According to transition-state theory on HSE06-D3(BJ)//r2SCAN+rVV10, the reaction O-H* + MoF6 → O-MoF5* + HF at a full inhibitor layer of bis(dimethylamino)dimethylsilane (bound by SiMe2(NMe2)2 + H* → SiC4H12N* + C2H7N; 2.1 per nm²), less one molecule per cell, on amorphous SiO2 with 4.1 OH per nm² (1.45 nm² cell, gas at 10 Pa) (remark: not checked against measurements; its electronic state is in doubt; one patch of a glass that a learned potential made; the reference layer relaxed to a lower form; the slab has a lower form; with estimated vibrations) has a log10 of net reaction events per site per second at 250 °C, disregarding competing reactions of -7.0, a log10 of net reaction events per site per second at 400 °C, disregarding competing reactions of -5.3 and a log10 of net reaction events per site per second at 550 °C, disregarding competing reactions of -4.2.

According to r2SCAN+rVV10, a gain peak (mostly the symmetric Si-H stretch of SiH3 bonded to Ge) in the infrared difference spectrum (after less before, reacting groups only, field normal to the surface, 20 cm-1 line width) of the step SiH3Cl(g) → SiH3* + Cl* (at the two atoms of one dimer (bare Ge and bare Ge)) on H/Si(001)-(2×1) (fully covered apart from the reacting sites) (2.4 nm² surface cell) (remark: the product may have lower forms) has a harmonic frequency ω of 2203 cm-1.

At the r2SCAN meta-GGA level, an In atom (neighbours O at 2.02, 2.08, 2.10, 2.27 and 2.35 Å; nearest metal In at 3.28 Å; 6.81 Å from the defect) at an O vacancy holding one H (charge 0; as H on metal; the missing O was bonded to 2 In and 1 Zn; nearest metals In at 1.8 Å, In at 2.0 Å, In at 2.6 Å, Ga at 3.2 Å and Ga at 3.3 Å) in amorphous phase of InGaZnO$_4$ (270 K/ps quench) (remark: not checked against measurements; a learned potential made the glass; this method's Ga and In couplings were 30 to 70% too small in two measured radicals; the isotropic part lacks core polarization; this form is never the stable one in HSE06) shows an a$_{iso}$(¹¹⁵In) of 50.9 MHz, a smallest-magnitude principal value of the ¹¹⁵In hyperfine tensor of 49.4 MHz, a ¹¹⁵In hyperfine coupling tensor principal component (intermediate in magnitude) of 49.5 MHz and a ¹¹⁵In hyperfine interaction along the principal axis of strongest coupling of 53.6 MHz.

At the r2SCAN on r2SCAN+rVV10 geometries level, reacted trisilylamine (split into SiH2 (on N and Ta), 3 × H (on Ta) and H4NSi2 (on N and Ta)) on clean, distorted cubic TaN(100) surface (adsorbate coverage of 0.65 per nm²) (remark: the thin slab distorts; the surface is metastable, as it has a lower form; other products may be lower) shows an electron work function (EWF) with adsorbate of 3.89 eV.

According to scalar-relativistic CCSD(T), the Xe + Hf system (two neutral atoms in free space) (lowest electronic state found, classical scattering, repulsive part of the potential, vs. center-of-mass energy) (remark: not checked against measurements) has an elastic momentum-transfer cross section Q$_m$ at 100 eV of 6.08 Å² and an elastic momentum-transfer cross section Q$_m$ at 300 eV of 3.79 Å².

According to PBEsol ΔSCF on r2SCAN+rVV10 geometries, an F atom (in C2F3O2; bonded to C; accepting an H bond from O; one of 3 alike) of the adsorbed product of the step OH* + CF3COOH → O2CCF3* + H2O on hydroxylated α-Al2O3(0001), with 15.3 bridging OH per nm² (coverage 0.73 per nm²) (remark: not checked against measurements; the product may have lower forms) has an E$_B$(F 1s) − E$_B$(F 1s, F bonded to C in CF$_3$COOH gas) of -2.07 eV.

At the HISS level, Sc on Hf's site in monoclinic HfO2 (P21/c) (net spin 2 μB at charge +1 and 1 μB at charge 0) (remark: the same atoms are lower as another defect; such values missed their lab check) shows a photon energy of vertical emission on electron capture at charge +1, if radiative of 4.32 eV.

According to optB88-vdW//rev-vdW-DF2, the reaction Rh(C2H4)2(acac)(g) + 1/2 CH3CH2OH(g) → Rh(s) + 3/2 CH2CO(g) + 2 C2H4(g) + C2H2(g) + CO(g) + 5/2 H2(g) (acac: acetylacetonate) (remark: this method missed its lab check, putting depositions too far uphill) has a reaction energy from total electronic energies of 6.70 eV, a reaction free energy ΔG(T = 200 °C, p$_i$ = 1 bar for each gas) of 1.15 eV, a reaction free energy ΔG(T = 300 °C, p$_i$ = 1 bar for each gas) of 0.18 eV and a reaction free energy ΔG(T = 400 °C, p$_i$ = 1 bar for each gas) of -0.78 eV.

At the harmonic transition-state theory on r2SCAN+rVV10//rev-vdW-DF2 level, the H-transfer step from adsorbed CH$_3$C(CH)OH to the Ru(10-11) surface, CH$_3$C(CH)OH* → CH$_2$C(CH)OH* + H* (remark: the same calculation in rev-vdW-DF2 missed its lab check on barriers) shows a lg(k$_{fwd}$/s⁻¹) at 200 °C of 7.0, a lg(k$_{fwd}$/s⁻¹) at 300 °C of 8.0, a lg(k$_{fwd}$/s⁻¹) at 400 °C of 8.7 and a log10 of the backward rate constant in site⁻¹ s⁻¹ at 300 °C and unit coverages of 2.4.

At the transition-state theory on rev-vdW-DF2//r2SCAN+rVV10 level, MoCl5 adsorbed on a full inhibitor layer of trimethoxy(propyl)silane (bound by Si(nPr)(OMe)3 → SiC5H13O2* + CH2O* + ½ H2; 2.0 per nm²), less one molecule per cell, on bare Mo(110) (1.54 nm² cell) (remark: not checked against measurements; its electronic state is in doubt; with estimated vibrations) shows an Arrhenius activation energy of molecular desorption at 400 °C of 6.60 eV, a log10(k$_{des}$/s⁻¹) for molecular desorption at 250 °C of -45.6, a log10(k$_{des}$/s⁻¹) for molecular desorption at 400 °C of -31.4 and a log10(k$_{des}$/s⁻¹) for molecular desorption at 550 °C of -22.4.

At the PBE0-D4//rev-vdW-DF2 level, solid Nb(C2H6Se)Cl5 (C2H6Se has SMILES C[Se]C) (molecular crystal, space group Cmc21, 2 formula units per primitive cell) (remark: the same calculation in rev-vdW-DF2 missed its lab check on differences between like compounds) shows a static sublimation energy without vibrational contributions of 91.2 kJ/mol, a molar sublimation enthalpy Δ_subH_m(298 K) of 86.5 kJ/mol and a D4 dispersion correction to the static sublimation energy of 92.7 kJ/mol.

At the transition-state theory on r2SCAN+rVV10 level, the reaction Si-O + H2O → Si-OH + H-O of one molecule with one Si-O bond in non-crystalline Si$_2$N$_2$O (one typical bond, r = 1.61 Å, θ(Si–O–Si) = 122°, nearest neighbors of attacked Si: 3 O and 1 N, of leaving O: 2 Si) (remark: not checked against measurements; a learned potential made the glass; may be several orders of magnitude too high; the attacked bond doesn't fully break; no tunnelling or back reaction) shows a lg k at 25 °C (rate constant k in s⁻¹, reactant molecule already beside the bond) of -29.1 and a log₁₀ of the pseudo-first-order rate constant per bond in s⁻¹, in equilibrium with gas at 1 bar and 25 °C of -34.9.

At the rev-vdW-DF2//r2SCAN+rVV10 level, the etch step (*N)2SiF2 + HF(g) → (*N)SiF3 + *NH (HF breaking the Si-N back bond, with a neighbouring group of the surface as the proton's relay; once the site has reacted with 1 HF; the site also has a dative bond to *NH) on amorphous Si3N4 with 4.3 NH2 and 4.3 NH per nm² (at the Si that starts bonded to F at 1.64, F at 1.68, N at 1.86, N at 1.96 and N at 1.97 Å, whose 1.86 Å bond breaks, 1.16 nm² cell) (remark: r2SCAN+rVV10 missed its lab check on barriers; its edge-sharing tetrahedra may be unusually reactive; one patch of a glass that a learned potential made; one site of one small amorphous model; other bonds change too; the surface is metastable, as it has a lower form) shows a reverse barrier of 3.94 eV.

According to PW6B95-D3(BJ)//ωB97X-D3(BJ), the gas-phase formation of GeCl$_3$SiH$_3$ and HCl from GeCl$_4$ and SiH$_4$ by silylation (remark: not checked against measurements) has an activation enthalpy ΔH‡ at 298 K for the singlet pathway from isolated reactants of 227.9 kJ/mol.

At the HSE06 hybrid DFT level, Se_Mo substitutional impurity in unsupported Janus monolayer MoSSe with 2H structure (remark: may be a broken-symmetry spin state; such sites, shapes and spins missed their lab check) shows a total magnetic moment (spin only) in charge state 0 of 0.0 Bohr magnetons.

According to rev-vdW-DF2//r2SCAN+rVV10, the removal of one surface atom as GeI(g) on (100)-(2×1) Si$_{0.5}$Ge$_{0.5}$ with a single H on each dimer atom, after trading 0.8 H per nm² for I (1.23 nm² supercell) (remark: not checked against measurements; an upper bound; one random arrangement of the alloy) has a ΔE$_{rem}$ (minimum over sites found, any ligands supplied by the surface) of 4.77 eV.

At the r2SCAN+rVV10 level, a single W adatom on two layers of pseudomorphic Mo on W(110) (remark: the added element's arrangement is assumed) shows an adatom–Mo bond length (shortest) at the lowest-barrier diffusion transition state of 2.35 angstrom, a saddle-point height over the outermost atom of the clean surface, lowest-energy hopping path of 1.82 angstrom, a q$_{Bader}$(TS), lowest-barrier hop of -0.19 e and an unsigned Hirshfeld spin moment of the adatom in the transition state for the easiest hop of 0.00 Bohr magnetons.

At the rev-vdW-DF2 level, gaseous Zr(C12H22N2Si2)2 (from the crystal with space group C2/c, 2 formula units per primitive cell) shows a μ of 0.32 D, a Zr-N bond length (avg.) of 2.082 angstrom and a Zr-C bond length (avg.) of 2.900 angstrom.

According to transition-state theory on r2SCAN+rVV10, a lone Cu adatom on the Zr-alloyed Ta(110) surface, with Zr in 25% of top-layer sites (remark: not checked against measurements; the slab's magnetism may be an artefact; the added element's arrangement is assumed) has a jump rate per path along the easiest diffusion direction at 25 °C of 3.9 s⁻¹, a jump rate per path along the easiest diffusion direction at 100 °C of 930 s⁻¹, a jump rate per path along the easiest diffusion direction at 250 °C of 470000 s⁻¹ and a jump rate per path along the easiest diffusion direction at 400 °C of 1.5e+07 s⁻¹.

According to r2SCAN+rVV10 with HSE06 band edges, Al$_{\mathrm{As}}$ in monoclinic As$_2$Se$_3$ (Wyckoff site 4e with 3 Se neighbors at an average distance of 2.42 Å, under the growth conditions most favorable to the defect, Δμ_Al = -2.13 eV and Δμ_As = 0 eV relative to the elemental phases) (remark: not checked against measurements) has an E$_f$(q = 0, E$_F$ = E$_{VBM}$) of 0.76 eV and a defect formation energy E^f for a mid-gap Fermi level of 0.76 eV.

At the r2SCAN meta-GGA level, a Ge dangling bond (backed by three Ge) with added H near the interface of SiO2 on Ge(001) (0.7 Å into the Ge from interface 1) (remark: one site in one model; a lower structure may be missing; not checked against measurements) shows a H binding energy at fixed charge state q = 0 (free-atom reference, positive = bound) of 3.13 eV, a H binding energy with respect to the isolated atom, Fermi energy at the valence-band edge of Ge (positive if binding is favourable) of 2.87 eV, an energy required to remove H as a free atom with E$_F$ at the center of the Ge bandgap of 2.74 eV and an E$_b$ vs. free H atom (E$_F$ = E$_C$ of Ge, positive if bound) of 2.61 eV.

According to DFT (PBEsol), the (3 -2 5)//(-4 -1 5) asymmetric boundary (66°) in MnP-structured NiSi (remark: not checked against measurements; a lower structure may exist; may depend on the cell's size) has a GBE of 1.1 J m⁻².

At the r2SCAN+rVV10//rev-vdW-DF2 level, the surface reaction IrH(PF$_3$)_ads → IrH_ads + PF$_3$_ads over Ir(111) (remark: this method puts whole depositions too far uphill) shows a reaction energy with each species adsorbed separately of -0.07 eV.

At the RPBE//rev-vdW-DF2 level, SiIN(C(CH$_3$)(NCH(CH$_3$)$_2$))(CH(CH$_3$)$_2$) adsorbed on the Si termination of NiSi$_2$(111) (remark: the same calculation in rev-vdW-DF2 missed its lab check) shows a ΔE$_{form}$ against gas-phase CH$_4$, NH$_3$, SiH$_4$, HI and H$_2$ of 8.19 eV.